First-principles data

A Cu substitutional on Ga in wurtzite GaN (total magnetic moment 2 μB for q = 0 and 1 μB for q = -1) was studied in DD-r2SCAN (remark: from an extrapolated curve; such barriers missed their lab check, and real ones can be far lower), where its classical e⁻ capture barrier (CCD curve crossing, q_initial = 0) equals 2.02 eV and its classical hole-capture energy barrier from the crossing of the configuration-coordinate curves, initial charge -1 equals 0.44 eV.
Within DD-r2SCAN, C on O's site in β-Ga2O3 (space group C2/m) (on the O site with 3 Ga neighbours at a mean 1.91 Å, net spin 1 μB at charge +3 and 0 μB at charge +2, in a metastable form at charge +2) (remark: it has rearranged away from the named sites; one charge is never the lowest (negative U); the host also self-traps holes; such barriers missed their lab check, and real ones can be far lower) is found to have a classical hole-capture energy barrier from the crossing of the configuration-coordinate curves, initial charge +2 of 0.76 eV and a Marcus barrier height for hole trapping at the defect with charge +2 of 0.37 eV.
Vanadium (V, which isn't a vacancy) on Si's site in beta-Si3N4 (space group P63/m) (net spin 2 μB at charge -1 and 3 μB at charge -2) was studied in HISS (remark: such barriers missed their lab check, and real ones can be far lower), where its classical e⁻ capture barrier (CCD curve crossing, q_initial = -1) equals 0.04 eV and its Eb (Marcus), electron capture, q = -1 equals 0.03 eV.
Within r²SCAN, interstitial Ru in alpha-Al2O3 (space group R-3c) (net spin 2 μB at charge 0 and 1 μB at charge -1) (remark: the spin is unsure; a lower electronic state was found; one charge is never the lowest (negative U); one vibration describes it poorly; from an extrapolated curve; such barriers missed their lab check, and real ones can be far lower) is found to have a classical e⁻ capture barrier (CCD curve crossing, q_initial = 0) of 0.72 eV, an Eb (Marcus), electron capture, q = 0 of 0.20 eV and a Marcus barrier height for hole trapping at the defect with charge -1 of 0.82 eV.
A vacancy of Hf in HfO2 (space group Pca21) (net spin 1 μB at charge -3 and 0 μB at charge -4, in a metastable form at charge -4) was studied in HISS (remark: one charge is never the lowest (negative U); such barriers missed their lab check, and real ones can be far lower), where its classical e⁻ capture barrier (CCD curve crossing, q_initial = -3) equals 1.22 eV, its Eb (Marcus), electron capture, q = -3 equals 1.05 eV and its Marcus barrier height for hole trapping at the defect with charge -4 equals 0.09 eV.
Within HSE, O on C's site in 4H-SiC (space group P63mc) (on the hexagonal site of C, net spin 0 μB at charge +2 and 1 μB at charge +1) (remark: such barriers missed their lab check, and real ones can be far lower) is found to have a classical hole-capture energy barrier from the crossing of the configuration-coordinate curves, initial charge +1 of 2.11 eV and a Marcus barrier height for hole trapping at the defect with charge +1 of 1.15 eV.
A Co substitutional on Hf in ordered Hf0.5Zr0.5O2 (space group Pc, #7) (total magnetic moment 4 μB for q = -1 and 3 μB for q = -2) was studied in HISS (remark: from an extrapolated curve; such barriers missed their lab check, and real ones can be far lower), where its classical e⁻ capture barrier (CCD curve crossing, q_initial = -1) equals 2.00 eV.
An Ag substitutional on Zn in wurtzite OZn (space group P6_3mc, #186) (total magnetic moment 2 μB for q = +1 and 1 μB for q = 0) was studied in DD-r2SCAN (remark: from an extrapolated curve; such barriers missed their lab check, and real ones can be far lower), where its classical e⁻ capture barrier (CCD curve crossing, q_initial = +1) equals 1.93 eV and its classical hole-capture energy barrier from the crossing of the configuration-coordinate curves, initial charge 0 equals 0.01 eV.
A Co substitutional on Ga in GaInO4Zn (space group P2/m, #10) (cation-ordered structure, total magnetic moment 4 μB for q = 0 and 3 μB for q = -1) was studied in HISS (remark: such barriers missed their lab check, and real ones can be far lower), where its classical e⁻ capture barrier (CCD curve crossing, q_initial = 0) equals 0.08 eV, its Eb (Marcus), electron capture, q = 0 equals 0.08 eV, its classical hole-capture energy barrier from the crossing of the configuration-coordinate curves, initial charge -1 equals 0.29 eV and its Marcus barrier height for hole trapping at the defect with charge -1 equals 0.27 eV.
Within HSE, the Se–vacancy pair (Se_Si–V_Si) in diamond cubic Si (space group Fd-3m, #227) (total magnetic moment 1 μB for q = +1 and 2 μB for q = 0) (remark: the spin is unsure; the carrier changes its orbital on the way; from an extrapolated curve; such barriers missed their lab check, and real ones can be far lower) is found to have a classical hole-capture energy barrier from the crossing of the configuration-coordinate curves, initial charge 0 of 0.14 eV.
Within HSE, a Si-site vacancy in α-quartz O2Si (space group P3_221, #154) (total spin moment of 0 μB in the 0 charge state and 1 μB in the -1 charge state, with a metastable structure in the -1 charge state) (remark: a lower electronic state was found; one charge is never the lowest (negative U); one vibration describes it poorly; such barriers missed their lab check, and real ones can be far lower) is found to have a classical hole-capture energy barrier from the crossing of the configuration-coordinate curves, initial charge -1 of 0.21 eV.
An In substitutional on Zr in m-O2Zr (total magnetic moment 1 μB for q = 0 and 0 μB for q = -1) was studied in HSE (remark: the same atoms are lower as another defect; such barriers missed their lab check, and real ones can be far lower), where its classical e⁻ capture barrier (CCD curve crossing, q_initial = 0) equals 1.25 eV.